1. gaseous SiMeBr3⁺, doublet, cation of: tribromo(methyl)silane: ωB97X-D3(BJ) q_Hirshfeld(Si) 0.38 e, net Hirshfeld charge on the Me ligand 0.08 e, minimum Hirshfeld atomic charge q(Br) 0.08 e, most positive bromine Hirshfeld atomic charge 0.23 e, Hirshfeld Nα − Nβ for the Si atom 0.01, sum of Hirshfeld atomic spin populations over the methyl ligand 0.00
2. F on O's site in amorphous Ga-Zn oxide (Ga:Zn = 1:1), charge -1, as a fluoride ion, with two electrons trapped near it, with F bonded to Ga at 1.85 Å, Zn at 2.20 Å: r2SCAN (remark: a learned potential made the glass) wavenumber of the highest harmonic normal mode of the defect in a frozen host 449 1/cm, Bader charge on that F atom -0.80 e
3. rutile SnO2, vanadium atom occupying a Sn lattice site: DD-RSH-CAM (remark: this method missed its lab check on levels) free-to-bound emission linewidth at 300 K (electron capture in charge state +1) 0.70 eV
4. low-density amorphous InGaZnO4 (5.24 g/cm³), O atom (neighbours Ga at 1.90 Å (which has 4 O), Ga at 1.93 Å (5 O), In at 2.06 Å (4 O); 2.32 Å from the defect) at an O vacancy (charge +2; the missing O was bonded to 1 In, 1 Ga and 1 Zn; nearest metals Ga at 2.1 Å, In at 2.4 Å, Zn at 2.4 Å, Zn at 2.8 Å and In at 3.2 Å): LAK ΔSCF on r2SCAN geometries (remark: not checked against measurements; a learned potential made the glass; without the cell's charged background, about 0.2 eV higher per unit of positive charge) ΔEB(O 1s) with respect to the pristine-film O average 0.44 eV